| Compound | Symmetry | System | Functional | Remark | Result |
|---|---|---|---|---|---|
| InVO3 | R3c | -2.4% uniaxial strain along [0001] | LAK | - | N(E) within ~0.2 eV of E$_F$ 0.111 states/eV per atom; spin polarization near the Fermi level 99.52 %; largest on-site spin moment 1.831 μ_B |
| CaCu5-type Cu$_5$Sr | P6/mmm, #191 | -2% biaxial strain in the (0001) plane | DFT (PBEsol) | without LO-TO splitting | highest Γ-point phonon frequency 251 1/cm |
| Al$_3$PAs$_2$ | I$\bar{4}$m2, #119 | - | HSE06@PBE | - | computed E$_g$ 2.09 eV |
| AlGaN$_2$ | P3m1, #156 | -1.6% biaxial strain in the (0001) plane | DFT (PBE) | - | E$_{strained}$ − E$_{unstrained}$ 8.062 meV atom⁻¹; average in-plane stress (tensile positive) -7.284 GPa |
| K2CuGaCl6 | Fm-3m | - | DFT (PBE) | - | computed E$_g$ 0.00 eV |
| Al$_2$Ga$_3$N$_3$As$_2$ | R3m, #160 | - | AM05 | - | cell volume per atom 15.4 A^3/atom |
| BiScSb$_2$Se$_2$Te$_4$ | - | 2D form, +3% uniaxial strain along a shortest lattice vector | hybrid DFT (HSE06) | - | computed direct band gap 1.579 eV |
| MnAg$_2$N$_2$ | P$\bar{3}$m1, #164 | - | SevenNet-l3i5 (machine-learned potential) | - | cell volume per atom 12.1 A^3/atom |
| CdHgSSe | P3m1 | +1.5% uniaxial strain along [11-20] | DFT (PBE) | - | softest optical mode frequency at q = 0 (negative if unstable) 28.23 1/cm |
| LaYAl2O6 | I-42m | at 4 GPa | DFT (PBEsol) | - | lattice constant a 5.230 Å; lattice parameter c 7.519 Å; density ρ 6.099 g cm⁻³; average distance from each atom to its closest neighbor 1.985 Å; shortest Y–neighbor distance in the first coordination shell 2.312 Å; first-shell Y bond distance (max.) 2.312 Å |
| Fe$_3$Co | P4/mmm, #123 | - | DFT (r2SCAN) | - | N(E) within ~0.2 eV of E$_F$ 0.339 states/eV per atom; average v$_F$ 5.580 10⁵ m/s; spin polarization near the Fermi level -29.14 %; largest on-site spin moment 2.781 μ_B |
| CSi3 | P3m1 | - | GFN1-xTB (tight binding) | - | cell volume per atom 16.3 A^3/atom |
| α-BiLi | - | - | DFT (PBEsol) | - | C$_{13}$ 23.92 GPa; C$_{33}$ 45.41 GPa; C$_{44}$ 9.52 GPa; Poisson's ratio from the Hill-averaged bulk and shear moduli 0.334; polycrystalline longitudinal sound velocity 2.763 km s⁻¹; polycrystalline transverse sound velocity 1.381 km s⁻¹ |
| CdCaO$_2$ | P4/mmm, #123 | +3.6% biaxial strain in the (001) plane, other dimensions held | DFT-LDA | - | softest optical mode frequency at q = 0 (negative if unstable) 115.8 1/cm |
| InScY$_2$N$_4$ | Cm, #8 | -1.5% uniaxial strain along [100] | DFT (PBE) | - | first-shell Sc bond distance (max.) 2.378 Å; strain averaged over the two transverse directions 0.337 % |
| thenardite (Na$_2$SO$_4$) | Fddd, #70 | - | DFT (PBEsol) | - | computed direct band gap 5.118 eV |